Relaxed structures from a DFT study of an O vacancy near the interface of SiO2 on the polar faces of 4H-SiC

They can include metastable forms and reference structures, such as a clean host or a free molecule. Learned potentials proposed many of the starting structures, and made any amorphous part.

A reaction's end (C91H9O62Si120, net moment 1 μB), relaxed in r2SCAN:
282
Lattice="11.0972 0 0 -0.4268 11.089 0 -0.8096 0.6209 25.9901" pbc="T T T"
C 4.08 4.638 0.491
C 4.961 1.635 0.628
C 3.188 7.632 0.61
C 7.983 1.054 0.719
C 1.905 2.388 0.746
C 0.993 5.313 0.712
C 6.176 6.869 0.688
C 8.296 9.035 0.69
C 2.338 10.57 0.747
C 10.869 0.12 0.753
C 10.034 3.063 0.772
C 7.052 3.898 0.766
C 9.205 6.078 0.795
C 0.202 8.297 0.791
C 5.322 9.821 0.772
Si 3.648 2.9 1.216
Si 2.773 5.859 1.157
Si 6.617 2.182 1.337
Si 5.755 5.136 1.282
Si 7.872 7.329 1.339
Si 4.895 8.09 1.32
Si 1.914 8.826 1.329
Si 7.052 10.33 1.255
Si 1.477 0.668 1.369
Si 0.625 3.589 1.368
Si 8.757 4.328 1.374
Si -0.206 6.593 1.424
Si 10.001 9.507 1.366
Si 4.054 11.049 1.351
Si 9.652 1.375 1.48
C 3.634 2.9 3.149
C 2.764 5.847 3.115
C 6.608 2.156 3.225
C 0.633 3.615 3.25
C 8.749 4.363 3.25
C 5.741 5.116 3.185
C 7.889 7.323 3.223
C 4.89 8.076 3.206
C 1.919 8.81 3.22
C 10.013 9.526 3.249
C 7.047 10.317 3.18
C 4.048 11.04 3.232
C 1.482 0.673 3.251
C 9.615 1.394 3.318
C -0.208 6.577 3.278
Si 3.197 1.182 3.848
Si 5.322 3.39 3.833
Si 2.354 4.129 3.811
Si 7.45 5.598 3.845
Si 4.46 6.345 3.815
Si 1.509 7.076 3.842
Si 6.603 8.575 3.826
Si 6.183 0.433 3.852
Si 0.222 1.9 3.91
Si 8.311 2.638 3.88
Si 10.458 4.848 3.882
Si 9.594 7.808 3.88
Si 3.619 9.311 3.856
Si 0.631 10.03 3.871
Si 8.738 10.756 3.888
C 6.176 0.419 5.747
C 5.319 3.382 5.737
C 2.35 4.126 5.727
C 7.448 5.597 5.739
C 4.46 6.345 5.723
C 1.5 7.075 5.742
C 6.596 8.567 5.729
C 3.191 1.174 5.754
C 0.207 1.899 5.787
C 8.303 2.634 5.763
C 10.45 4.851 5.763
C 9.591 7.809 5.764
C 3.614 9.306 5.753
C 0.628 10.031 5.768
C 8.73 10.757 5.772
Si 1.487 0.67 6.4
Si 9.584 1.397 6.382
Si 6.591 2.139 6.374
Si 3.618 2.894 6.384
Si 0.646 3.63 6.378
Si 8.733 4.362 6.369
Si 5.734 5.112 6.357
Si 2.768 5.845 6.379
Si -0.211 6.58 6.368
Si 7.869 7.329 6.359
Si 4.89 8.069 6.367
Si 1.913 8.8 6.386
Si 10.016 9.533 6.395
Si 7.02 10.279 6.391
Si 4.042 11.028 6.387
C 8.731 4.358 8.248
C 5.725 5.112 8.244
C -0.212 6.582 8.247
C 7.861 7.333 8.237
C 1.48 0.671 8.293
C 9.577 1.392 8.257
C 6.58 2.128 8.26
C 3.613 2.885 8.287
C 0.645 3.628 8.259
C 2.76 5.841 8.281
C 4.885 8.065 8.265
C 1.907 8.798 8.28
C 10.011 9.536 8.281
C 7.013 10.281 8.285
C 4.033 11.022 8.288
Si 6.991 3.859 8.841
Si 9.161 6.114 8.829
Si 7.873 0.919 8.916
Si 4.881 1.652 8.944
Si 1.909 2.4 8.93
Si 10.039 3.108 8.853
Si 4.032 4.607 8.923
Si 1.052 5.346 8.914
Si 6.161 6.832 8.891
Si 3.187 7.566 8.92
Si 0.198 8.301 8.904
Si 8.294 9.046 8.903
Si 5.305 9.785 8.925
Si 2.33 10.523 8.922
Si -0.664 11.267 8.911
C 10.044 3.095 10.716
C 6.977 3.847 10.694
C 9.155 6.118 10.679
C 7.871 0.922 10.829
C 1.9 2.405 10.842
C 4.029 4.604 10.835
C 1.045 5.339 10.827
C 6.155 6.828 10.791
C 3.184 7.565 10.829
C 0.188 8.293 10.797
C 8.287 9.044 10.798
C 5.298 9.783 10.834
C 2.319 10.522 10.815
C -0.674 11.273 10.804
C 4.872 1.647 10.88
Si 8.725 4.353 11.112
Si 1.464 0.671 11.428
Si 5.762 5.09 11.401
Si -0.265 6.558 11.405
Si 7.872 7.297 11.392
Si 1.889 8.796 11.435
Si 10.005 9.541 11.4
Si 7.009 10.279 11.444
Si 9.58 1.425 11.458
Si 6.598 2.162 11.461
Si 3.591 2.894 11.52
Si 0.596 3.617 11.469
Si 2.756 5.84 11.466
Si 4.888 8.059 11.476
Si 4.01 10.996 11.5
C 8.727 4.335 12.837
C 1.461 0.668 13.291
C 5.801 5.075 13.284
C -0.297 6.529 13.308
C 7.884 7.267 13.288
C 1.865 8.791 13.315
C 9.999 9.553 13.267
C 7.003 10.277 13.332
C 9.571 1.45 13.436
C 6.606 2.172 13.397
C 0.551 3.617 13.428
C 2.77 5.853 13.374
C 4.897 8.052 13.426
C 4 10.976 13.431
C 3.566 2.908 13.497
Si 7.622 5.434 13.811
Si 9.58 7.81 13.848
Si 8.342 2.876 13.895
Si 10.182 4.788 13.867
Si 4.54 6.293 13.941
Si 1.407 7.066 13.915
Si 0.596 10.033 13.903
Si 8.712 10.776 13.927
Si 6.153 0.424 13.982
Si 3.137 1.132 14.017
Si 0.209 1.862 14.018
Si 5.334 3.406 13.982
Si 6.642 8.523 13.965
Si 2.231 4.192 14.062
Si 3.536 9.212 14.075
C 8.706 4.405 15.163
H 1.247 7.136 15.362
O 9.515 7.943 15.479
O 6.043 0.428 15.6
O 5.502 3.618 15.615
O 4.778 6.156 15.572
O 6.96 8.564 15.598
O 0.623 10.177 15.554
O 8.712 10.524 15.559
O 2.902 0.983 15.653
O 0.394 1.63 15.683
O 1.964 4.492 15.676
O 3.294 8.957 15.702
Si 8.46 9.011 16.113
H 8.684 4.447 16.249
Si 1.468 0.494 16.28
Si 5.164 4.904 16.54
H 10.367 1.76 17.078
Si 2.378 5.144 17.11
O 2.445 6.757 17.119
Si 6.198 0.757 17.16
Si 3.057 8.263 17.175
O 7.409 1.814 17.316
O 3.851 4.556 17.417
O 6.241 5.27 17.684
O 8.73 8.972 17.673
O 4.854 1.449 17.758
O 4.543 8.2 17.82
O 9.979 1.54 17.938
O 6.074 10.428 17.898
O 1.07 11.399 17.894
O 2.035 9.068 18.163
O 1.467 4.61 18.335
Si 8.575 2.169 18.379
O 8.696 3.788 18.531
O 8.889 6.488 18.72
Si 5.573 9.097 18.681
Si 8.424 8.028 18.939
Si 4.485 2.204 19.148
Si 1.309 10.24 19.071
O 2.914 2.577 19.226
O 6.819 8.17 19.158
Si 5.83 5.024 19.275
O 5.41 3.475 19.441
Si 8.651 5.083 19.506
Si 1.838 3.699 19.639
H 4.79 5.94 19.736
O 8.142 1.448 19.763
O 4.776 9.57 19.986
O 9.315 8.644 20.121
O 0.464 3.024 20.168
O 7.174 5.211 20.159
O 4.848 1.159 20.316
O 2.396 10.617 20.264
Si -0.721 9.774 20.618
O 9.741 4.879 20.677
Si 3.974 10.753 20.71
O 2.429 4.601 20.879
O 9.435 11.027 21.126
Si 8.732 1.118 21.226
Si -0.554 3.611 21.299
O 9.506 2.46 21.728
O 1.084 6.675 21.725
H 1.398 1.144 21.893
O -0.049 9.065 21.939
O 7.425 0.799 22.168
Si 1.655 5.222 22.17
O 4.519 10.656 22.237
O 0.392 4.218 22.491
Si 0.255 7.674 22.696
Si 5.66 11.5 23.042
O 10.006 6.873 23.183
O 2.54 5.479 23.502
O 5.275 1.586 23.782
O 1.19 7.934 24
O 8.876 4.497 24.086
O 4.167 3.708 24.22
O 9.796 2.057 24.314
O 5.092 6.006 24.295
O 3.967 8.205 24.257
O 6.703 8.254 24.268
O 2.412 10.133 24.328
O 8.73 10.396 24.318
O 6.176 10.658 24.311
O 0.024 11.259 24.328
O 2.667 1.592 24.352
Si 9.63 5.926 24.443
Si 3.702 5.176 24.596
Si 4.13 2.204 24.724
Si 2.469 8.576 24.749
Si 5.344 7.525 24.809
Si 7.342 9.68 24.827
Si 1.526 11.337 24.894
Si 9.654 11.646 24.879
Si 8.826 3.153 25.031
O 7.471 2.164 25.31
O -0.062 5.697 25.266
O 8.583 6.796 25.338
H 1.011 3.017 25.64
H 6.27 4.505 25.661
H -0.629 8.87 25.685
H 4.478 10.452 25.67

A reaction's end (C91H9O62Si120, net moment 1 μB), relaxed in r2SCAN:
282
Lattice="11.0972 0 0 -0.4268 11.089 0 -0.8096 0.6209 25.9901" pbc="T T T"
C 4.048 4.634 0.505
C 3.163 7.625 0.633
C 7.947 1.036 0.737
C 4.912 1.638 0.657
C 0.961 5.296 0.729
C 6.146 6.86 0.701
C 8.263 9.026 0.694
C 10.84 0.113 0.767
C 1.874 2.381 0.761
C 10.001 3.047 0.784
C 7.021 3.887 0.774
C 9.173 6.063 0.813
C 0.173 8.287 0.8
C 5.294 9.816 0.778
C 2.306 10.556 0.759
Si 3.611 2.901 1.241
Si 2.744 5.852 1.17
Si 6.583 2.173 1.346
Si 5.727 5.127 1.292
Si 7.843 7.319 1.347
Si 4.869 8.085 1.333
Si 1.886 8.816 1.344
Si 7.023 10.318 1.269
Si 1.45 0.66 1.381
Si 0.594 3.575 1.385
Si 8.726 4.314 1.388
Si -0.235 6.583 1.432
Si 9.972 9.497 1.373
Si 4.022 11.041 1.361
Si 9.62 1.363 1.496
C 2.744 5.841 3.124
C 6.587 2.149 3.233
C 3.612 2.899 3.165
C 5.722 5.109 3.192
C 7.87 7.317 3.23
C 4.873 8.071 3.215
C 1.898 8.803 3.231
C 7.028 10.309 3.188
C 4.028 11.034 3.239
C 1.462 0.667 3.259
C 9.595 1.386 3.329
C 0.611 3.606 3.262
C 8.729 4.354 3.26
C -0.227 6.57 3.285
C 9.993 9.519 3.254
Si 5.304 3.385 3.841
Si 2.333 4.125 3.821
Si 4.443 6.339 3.821
Si 1.491 7.07 3.849
Si 6.587 8.569 3.834
Si 6.165 0.427 3.858
Si 3.179 1.177 3.855
Si 0.204 1.894 3.919
Si 8.292 2.631 3.888
Si 10.439 4.842 3.889
Si 7.433 5.593 3.851
Si 9.577 7.802 3.885
Si 3.601 9.305 3.863
Si 0.613 10.024 3.878
Si 8.72 10.748 3.896
C 5.311 3.38 5.741
C 2.341 4.125 5.732
C 7.44 5.595 5.742
C 4.452 6.342 5.725
C 1.492 7.072 5.744
C 6.589 8.564 5.733
C 6.168 0.416 5.75
C 3.182 1.172 5.757
C 0.199 1.896 5.793
C 8.295 2.631 5.768
C 10.441 4.849 5.767
C 9.584 7.806 5.766
C 3.606 9.303 5.757
C 0.62 10.028 5.771
C 8.723 10.754 5.776
Si 1.48 0.668 6.402
Si 9.578 1.395 6.385
Si 6.585 2.137 6.376
Si 3.611 2.892 6.384
Si 0.638 3.628 6.38
Si 8.726 4.361 6.371
Si 5.729 5.11 6.358
Si 2.761 5.843 6.38
Si -0.217 6.577 6.37
Si 7.864 7.327 6.361
Si 4.884 8.066 6.368
Si 1.906 8.797 6.387
Si 10.009 9.531 6.397
Si 7.015 10.277 6.393
Si 4.036 11.025 6.388
C 8.734 4.359 8.248
C 5.73 5.112 8.241
C -0.209 6.583 8.246
C 7.866 7.333 8.236
C 1.482 0.672 8.29
C 9.58 1.393 8.257
C 6.584 2.128 8.258
C 3.616 2.887 8.283
C 0.647 3.63 8.258
C 2.762 5.843 8.278
C 4.89 8.065 8.263
C 1.91 8.798 8.277
C 10.014 9.537 8.281
C 7.018 10.281 8.284
C 4.038 11.022 8.284
Si 6.997 3.859 8.838
Si 9.166 6.116 8.829
Si 7.878 0.919 8.915
Si 4.886 1.654 8.937
Si 1.913 2.403 8.924
Si 10.043 3.108 8.852
Si 4.037 4.61 8.917
Si 1.056 5.348 8.912
Si 6.169 6.832 8.886
Si 3.192 7.567 8.915
Si 0.201 8.302 8.902
Si 8.3 9.047 8.904
Si 5.313 9.786 8.919
Si 2.335 10.525 8.915
Si -0.661 11.268 8.909
C 10.058 3.098 10.713
C 6.993 3.85 10.689
C 9.17 6.122 10.678
C 7.885 0.925 10.825
C 1.914 2.412 10.83
C 4.045 4.612 10.824
C 1.058 5.345 10.822
C 6.176 6.83 10.781
C 3.2 7.57 10.819
C 0.2 8.297 10.792
C 8.303 9.047 10.799
C 5.317 9.786 10.822
C 2.334 10.527 10.802
C -0.661 11.276 10.8
C 4.887 1.654 10.865
Si 8.739 4.357 11.108
Si 1.479 0.677 11.411
Si 5.779 5.094 11.391
Si -0.25 6.564 11.404
Si 7.89 7.301 11.393
Si 1.904 8.801 11.419
Si 10.021 9.545 11.401
Si 7.027 10.282 11.442
Si 9.594 1.429 11.455
Si 6.614 2.166 11.452
Si 3.608 2.904 11.5
Si 0.611 3.624 11.46
Si 2.772 5.847 11.457
Si 4.913 8.06 11.458
Si 4.031 11.002 11.476
C 8.749 4.342 12.832
C 1.487 0.68 13.268
C 5.826 5.081 13.271
C -0.274 6.538 13.308
C 7.912 7.273 13.29
C 1.891 8.799 13.293
C 10.028 9.562 13.271
C 7.031 10.284 13.331
C 9.594 1.457 13.433
C 6.63 2.179 13.384
C 0.575 3.628 13.415
C 2.794 5.862 13.364
C 4.937 8.052 13.392
C 4.033 10.984 13.395
C 3.594 2.923 13.462
Si 7.646 5.441 13.806
Si 8.365 2.882 13.889
Si 10.205 4.796 13.861
Si 4.567 6.3 13.923
Si 1.433 7.078 13.905
Si 9.607 7.819 13.858
Si 0.632 10.047 13.89
Si 8.74 10.783 13.933
Si 6.18 0.432 13.969
Si 3.176 1.149 13.96
Si 0.236 1.876 13.998
Si 5.359 3.414 13.963
Si 2.258 4.197 14.046
Si 6.674 8.53 13.966
Si 3.581 9.216 14.009
C 8.728 4.41 15.157
H 1.276 7.158 15.353
O 9.546 7.956 15.489
O 0.693 10.214 15.537
O 6.065 0.445 15.586
O 2.974 1.034 15.591
O 5.529 3.622 15.595
O 4.807 6.16 15.554
O 6.997 8.576 15.6
O 3.398 8.922 15.62
O 8.745 10.533 15.566
O 0.439 1.661 15.659
O 2.006 4.482 15.664
Si 8.495 9.023 16.135
Si 1.549 0.552 16.221
H 8.708 4.449 16.243
Si 5.202 4.909 16.523
Si 6.222 0.771 17.148
H 10.399 1.738 17.127
Si 2.421 5.134 17.098
O 2.496 6.75 17.089
Si 3.185 8.224 17.076
O 7.451 1.805 17.316
O 3.896 4.554 17.409
O 4.885 1.488 17.738
O 6.288 5.279 17.655
O 4.649 8.138 17.745
O 8.763 8.989 17.701
O 1.672 0.426 17.82
O 6.079 10.433 17.88
O 10.007 1.527 17.986
O 2.261 9.15 18.007
O 1.509 4.601 18.324
Si 8.6 2.176 18.394
O 8.739 3.799 18.505
Si 5.599 9.08 18.639
O 8.956 6.512 18.681
Si 8.419 8.023 18.943
Si 1.53 10.291 18.888
Si 4.554 2.232 19.145
O 6.814 8.121 19.103
O 2.995 2.631 19.294
Si 5.893 5.046 19.252
O 5.498 3.492 19.43
H 0.255 9.828 19.416
Si 8.713 5.107 19.465
Si 1.88 3.731 19.656
H 4.842 5.946 19.717
O 8.122 1.51 19.792
O 4.811 9.547 19.957
O 7.241 5.251 20.127
O 0.524 3.027 20.198
O 9.139 8.618 20.241
O 2.475 10.671 20.177
O 4.956 1.159 20.275
O 9.813 4.912 20.625
Si 4.033 10.766 20.66
O 2.42 4.701 20.871
Si 8.58 1.257 21.315
Si -0.522 3.642 21.288
O 9.086 11.023 21.423
Si 9.215 9.416 21.647
O 9.5 2.533 21.729
O 1.044 6.758 21.768
O 7.247 1.083 22.232
Si 1.641 5.295 22.17
O -0.388 9.037 22.219
O 4.501 10.675 22.211
O 0.403 4.261 22.491
Si 0.167 7.642 22.803
Si 5.575 11.545 23.075
O 9.959 6.744 23.205
O 2.525 5.539 23.505
O 5.161 1.539 23.888
O 8.804 4.447 24.105
O 1.127 7.912 24.083
O 4.075 3.7 24.221
O 9.754 2.031 24.316
O 5.07 5.985 24.315
O 3.926 8.182 24.273
O 6.666 8.236 24.288
O 2.377 10.118 24.335
O 8.704 10.378 24.348
O 6.163 10.646 24.269
O -0.017 11.226 24.341
O 2.574 1.597 24.384
Si 9.577 5.85 24.484
Si 3.662 5.182 24.606
Si 4.026 2.214 24.774
Si 5.308 7.508 24.826
Si 2.434 8.564 24.777
Si 7.301 9.666 24.829
Si 1.481 11.315 24.908
Si 9.626 11.633 24.899
Si 8.781 3.112 25.049
O 7.432 2.13 25.327
O -0.103 5.643 25.292
O 8.545 6.758 25.355
H 0.985 3.014 25.656
H 6.244 4.496 25.669
H -0.652 8.862 25.695
H 4.454 10.45 25.675

A reaction's end (C91H9O62Si120, net moment 1 μB), relaxed in r2SCAN:
282
Lattice="11.0972 0 0 -0.4268 11.089 0 -0.8096 0.6209 25.9901" pbc="T T T"
C 4.081 4.637 0.491
C 4.961 1.633 0.626
C 3.189 7.63 0.609
C 7.983 1.052 0.718
C 1.905 2.387 0.744
C 0.993 5.311 0.711
C 6.177 6.868 0.688
C 8.297 9.034 0.688
C 2.338 10.569 0.743
C 10.87 0.119 0.75
C 10.034 3.062 0.771
C 7.052 3.897 0.766
C 9.205 6.077 0.795
C 0.202 8.296 0.789
C 5.323 9.82 0.771
Si 3.648 2.898 1.214
Si 2.774 5.858 1.156
Si 6.617 2.181 1.335
Si 5.756 5.135 1.282
Si 7.872 7.327 1.338
Si 4.895 8.089 1.32
Si 1.914 8.825 1.327
Si 7.053 10.329 1.254
Si 4.054 11.048 1.349
Si 1.478 0.667 1.367
Si 0.626 3.587 1.367
Si 8.757 4.327 1.373
Si -0.206 6.592 1.423
Si 10.002 9.506 1.364
Si 9.653 1.374 1.479
C 3.635 2.899 3.148
C 2.765 5.846 3.114
C 1.482 0.672 3.249
C 6.608 2.154 3.224
C 0.633 3.613 3.249
C 8.749 4.361 3.249
C 5.741 5.114 3.185
C 7.889 7.322 3.223
C 4.89 8.075 3.206
C 1.919 8.809 3.219
C 10.013 9.525 3.248
C 7.047 10.316 3.179
C 4.048 11.039 3.23
C 9.615 1.392 3.316
C -0.208 6.576 3.278
Si 3.197 1.181 3.847
Si 5.322 3.389 3.832
Si 2.354 4.127 3.81
Si 7.45 5.597 3.845
Si 4.46 6.343 3.815
Si 1.51 7.075 3.841
Si 6.603 8.574 3.826
Si 6.183 0.432 3.851
Si 0.222 1.899 3.909
Si 8.311 2.636 3.879
Si 10.458 4.847 3.881
Si 9.594 7.807 3.879
Si 3.619 9.31 3.855
Si 0.631 10.029 3.87
Si 8.738 10.755 3.887
C 6.176 0.418 5.747
C 5.319 3.381 5.737
C 2.35 4.125 5.726
C 7.448 5.596 5.739
C 4.46 6.344 5.722
C 1.5 7.074 5.741
C 6.596 8.566 5.728
C 3.191 1.173 5.753
C 0.207 1.898 5.787
C 8.303 2.632 5.762
C 10.45 4.85 5.763
C 9.591 7.808 5.763
C 3.614 9.305 5.753
C 0.628 10.03 5.768
C 8.73 10.756 5.771
Si 1.487 0.669 6.399
Si 9.584 1.396 6.381
Si 6.591 2.138 6.373
Si 3.618 2.893 6.383
Si 0.646 3.629 6.377
Si 8.733 4.361 6.368
Si 5.734 5.111 6.357
Si 2.768 5.844 6.378
Si -0.211 6.579 6.367
Si 7.87 7.327 6.358
Si 4.89 8.068 6.367
Si 1.913 8.799 6.386
Si 10.016 9.532 6.394
Si 7.02 10.278 6.39
Si 4.042 11.027 6.387
C 8.73 4.357 8.247
C 5.725 5.111 8.244
C -0.212 6.581 8.246
C 7.861 7.332 8.236
C 1.48 0.67 8.292
C 9.577 1.391 8.256
C 6.58 2.127 8.259
C 3.613 2.885 8.286
C 0.645 3.627 8.259
C 2.759 5.84 8.28
C 4.885 8.064 8.265
C 1.907 8.797 8.279
C 10.011 9.535 8.281
C 7.013 10.28 8.285
C 4.033 11.021 8.287
Si 6.991 3.858 8.841
Si 9.161 6.113 8.828
Si 7.873 0.918 8.916
Si 4.881 1.651 8.944
Si 1.909 2.399 8.93
Si 10.038 3.107 8.853
Si 4.032 4.606 8.923
Si 1.052 5.345 8.914
Si 6.161 6.831 8.891
Si 3.186 7.565 8.919
Si 0.197 8.3 8.903
Si 8.294 9.046 8.903
Si 5.305 9.784 8.925
Si 2.33 10.522 8.921
Si -0.664 11.266 8.91
C 10.044 3.094 10.716
C 6.977 3.846 10.694
C 9.155 6.117 10.679
C 7.87 0.921 10.828
C 1.9 2.404 10.842
C 4.029 4.603 10.835
C 1.044 5.338 10.826
C 6.155 6.827 10.791
C 3.183 7.564 10.828
C 0.187 8.293 10.796
C 8.286 9.043 10.798
C 5.298 9.782 10.833
C 2.319 10.521 10.814
C -0.674 11.272 10.804
C 4.872 1.647 10.879
Si 8.724 4.352 11.112
Si 1.464 0.67 11.428
Si 5.762 5.089 11.401
Si -0.265 6.558 11.405
Si 7.872 7.296 11.392
Si 1.889 8.796 11.434
Si 10.004 9.54 11.4
Si 7.009 10.278 11.444
Si 9.579 1.424 11.458
Si 6.597 2.161 11.461
Si 3.591 2.893 11.52
Si 0.595 3.617 11.469
Si 2.756 5.839 11.466
Si 4.888 8.058 11.475
Si 4.009 10.995 11.499
C 8.726 4.335 12.837
C 1.46 0.667 13.291
C 5.8 5.074 13.284
C -0.298 6.528 13.308
C 7.884 7.266 13.288
C 1.864 8.79 13.313
C 9.999 9.553 13.268
C 7.002 10.276 13.332
C 9.57 1.449 13.437
C 6.606 2.172 13.398
C 0.551 3.616 13.429
C 2.769 5.852 13.374
C 4.897 8.05 13.424
C 4 10.976 13.431
C 3.565 2.908 13.498
Si 7.622 5.434 13.811
Si 9.579 7.809 13.85
Si 8.342 2.875 13.895
Si 10.182 4.788 13.867
Si 4.539 6.292 13.941
Si 1.406 7.066 13.914
Si 0.596 10.033 13.903
Si 8.711 10.775 13.928
Si 6.153 0.423 13.982
Si 3.136 1.131 14.017
Si 0.209 1.861 14.017
Si 5.333 3.406 13.983
Si 6.641 8.522 13.964
Si 2.23 4.192 14.063
Si 3.536 9.212 14.071
C 8.705 4.404 15.163
H 1.246 7.138 15.362
O 9.514 7.942 15.48
O 6.045 0.425 15.6
O 5.5 3.619 15.617
O 4.777 6.156 15.572
O 6.959 8.563 15.598
O 0.622 10.175 15.554
O 8.711 10.522 15.559
O 2.901 0.981 15.654
O 0.393 1.629 15.682
O 1.963 4.494 15.677
O 3.295 8.954 15.697
Si 8.458 9.009 16.114
H 8.684 4.446 16.249
Si 1.466 0.493 16.281
Si 5.162 4.906 16.542
H 10.367 1.764 17.074
Si 2.375 5.145 17.113
O 2.438 6.76 17.124
Si 6.196 0.757 17.16
Si 3.061 8.263 17.171
O 7.409 1.812 17.318
O 3.849 4.56 17.42
O 6.24 5.269 17.687
O 8.722 8.97 17.675
O 4.853 1.454 17.753
O 4.549 8.19 17.809
O 9.981 1.546 17.935
O 6.064 10.429 17.903
O 1.062 11.401 17.895
O 2.059 9.09 18.159
O 1.464 4.605 18.338
Si 8.576 2.169 18.378
O 8.694 3.789 18.532
O 8.878 6.492 18.727
Si 5.562 9.095 18.68
Si 8.41 8.032 18.945
Si 4.485 2.203 19.145
Si 1.307 10.242 19.072
O 2.915 2.576 19.226
H 0.426 7.251 19.177
O 6.807 8.171 19.163
Si 5.83 5.022 19.279
O 5.41 3.474 19.444
Si 8.65 5.083 19.509
Si 1.838 3.695 19.643
H 4.791 5.938 19.74
O 8.148 1.445 19.762
O 4.746 9.562 19.976
O 9.281 8.662 20.135
O 0.473 3.011 20.182
O 7.174 5.206 20.164
O 4.848 1.153 20.309
O 2.378 10.632 20.279
Si -0.727 9.771 20.618
O 9.75 4.88 20.67
Si 3.962 10.752 20.709
O 2.429 4.6 20.881
O 9.453 11.04 21.132
Si 8.737 1.119 21.227
Si -0.552 3.61 21.3
O 9.5 2.467 21.73
O 1.088 6.673 21.734
O -0.052 9.059 21.934
O 7.428 0.795 22.166
Si 1.657 5.219 22.175
O 4.521 10.653 22.232
O 0.392 4.217 22.494
Si 0.254 7.673 22.698
Si 5.661 11.497 23.038
O 10.005 6.87 23.183
O 2.541 5.475 23.506
O 5.276 1.583 23.777
O 1.186 7.936 24.003
O 8.874 4.496 24.086
O 4.172 3.706 24.22
O 2.669 1.591 24.343
O 9.794 2.055 24.312
O 5.094 6.004 24.295
O 3.966 8.203 24.256
O 6.704 8.253 24.268
O 2.413 10.132 24.326
O 8.732 10.393 24.317
O 6.177 10.656 24.307
O 0.026 11.263 24.319
Si 9.629 5.924 24.443
Si 3.705 5.173 24.598
Si 4.131 2.201 24.721
Si 2.469 8.575 24.749
Si 5.344 7.524 24.809
Si 7.343 9.678 24.825
Si 1.527 11.338 24.89
Si 9.656 11.645 24.876
Si 8.825 3.151 25.03
O 7.47 2.164 25.309
O -0.062 5.695 25.265
O 8.582 6.795 25.337
H 1.011 3.017 25.639
H 6.271 4.504 25.661
H -0.629 8.868 25.684
H 4.479 10.45 25.669
